Formula & Symmetry & Method & Remark & Highest phonon wavenumber at q = 0 (without LO–TO splitting) [cm-1] \\
\hline
NbGeTe4 & Cmc2_1 & rVV10 & without LO-TO splitting & 224 \\
Li4CuNCl2 & Immm & LDA & without LO-TO splitting & 854 \\
NbPo2H & R3m & PET-MAD-S 1.6+D3(BJ) (machine-learned potential) & without LO-TO splitting & 817 \\
NiTi4Ge3 & I4/mcm & r2SCAN & doubtful; without LO-TO splitting & 333 \\
MnTe2S6 & C2/m & rVV10 & without LO-TO splitting & 328 \\
Ga3MgCa & I-4m2 & MACE-MPA-0 (machine-learned potential) & without LO-TO splitting & 233 \\
ZnBi2O4 & C2/m & PBEsol & without LO-TO splitting & 500 \\
SnInHf4 & P4/mcc & SevenNet-0 (machine-learned potential) & without LO-TO splitting & 234 \\